Sc2ZrAu4Zn2 in Amm2 / r2SCAN meta-GGA / mean Sc Bader volume: 11.1 Å3 / mean Zr Bader volume: 14.2 Å3 / mean Au Bader volume: 24.6 Å3 / mean Zn Bader volume: 15.4 Å3
C20H13IO2S in P-1 / r2SCAN+rVV10 / me* at 11° from b: 2.0 m_e / conduction-band effective mass at 24° from [10−1]: 6.4 m_e / electron effective mass at 18° from c*: 12 m_e
Ba2Ga3Ge5 in P-4m2 / r2SCAN meta-GGA / CIELAB lightness L*: 81 / redness (a*): 1 / yellowness (b*): -2 / chroma (C*ab): 2
NiIrSi2 in Pmm2 / r2SCAN meta-GGA / average net Bader charge per Ni atom: -0.40 e / average net Bader charge per Ir atom: -1.51 e / average net Bader charge per Si atom: 0.95 e
Rb2UTa3O12 in R-3m / r2SCAN meta-GGA / mean atomic volume: 16.7 Å^3/atom
C8H6BrNS in P2_12_12_1 / r2SCAN+rVV10 / occupation n_2p per C atom: 2.7 / carbon 2p band centre (filled states only, valence band top at zero): -5.22 eV / occupation n_1s per H atom: 0.7 / hydrogen 1s band centre (filled states only, valence band top at zero): -5.88 eV / occupation n_2p per N atom: 3.5 / nitrogen 2p band centre (filled states only, valence band top at zero): -3.59 eV
In2F3 in P-1 / r2SCAN with spin–orbit coupling / VB spin splitting: 0.00 meV / valence-band spin-splitting coefficient α: 0.00 eV Å / conduction-electron spin splitting: 0.00 meV / conduction band spin splitting parameter αc: 0.00 eV Å
RhSb in P6_3/mmc / r2SCAN meta-GGA / 450 nm reflectance: 40 % / 550 nm reflectance: 52 % / 633 nm reflectance: 55 % / 650 nm reflectance: 56 %
Sr2BiGeS5 in Cmc2_1 / r2SCAN+rVV10 / occupation n_6s per Bi atom: 2.0 / Bi 6s-band center vs. EF (occupied states): -11.61 eV / occupation n_6p per Bi atom: 2.2 / occupation n_4s per Ge atom: 1.5 / Ge 4s-band center vs. EF (occupied states): -9.53 eV / occupation n_4p per Ge atom: 2.2
SrCu2GeSe4 in Pmn21 / r2SCAN with spin–orbit coupling / VB spin splitting: 14 meV / conduction-electron spin splitting: 0.00 meV
VSn4 in Im-3m / r2SCAN meta-GGA / mean atomic volume: 25.6 Å^3/atom
MgAg4Au in C2/m / r2SCAN meta-GGA / unscreened plasma energy of the conduction electrons: 8.17 eV / lowest unscreened intraband plasma energy over electric-field directions: 7.77 eV / localised surface plasmon Q factor (−ε1/ε2) for 633 nm light: 4.7 / solar absorptance αs (opaque): 14 % / visible light transmittance of a 10 nm film: 51 % / hyperbolic bandwidth: 0.00 eV
Zr3Ir2PdIn2Al in Amm2 / r2SCAN meta-GGA / average net Bader charge per Zr atom: 1.65 e / average net Bader charge per Ir atom: -2.32 e / average net Bader charge per Pd atom: -1.81 e / average net Bader charge per In atom: -0.04 e / average net Bader charge per Al atom: 1.57 e
CsCoAcF6 in Imma / r2SCAN+U / Vzz(Cs): 7.21 ×10²¹ V/m² / η of the EFG at Cs: 0.40 / abs(CQ) for Cs: 0.598 MHz / highest nuclear quadrupole resonance frequency of cesium: 0.126 MHz / Vzz(Co): -7.92 ×10²¹ V/m² / η of the EFG at Co: 0.97
La2Ag3Au in Pmm2 / r2SCAN meta-GGA / NN Ag–Ag separation: 2.74 Å / closest Ag–Au contact distance: 2.78 Å / closest La–Au contact distance: 3.27 Å
Ca2ZnSi in Amm2 / r2SCAN meta-GGA / formation energy: -0.43 eV per atom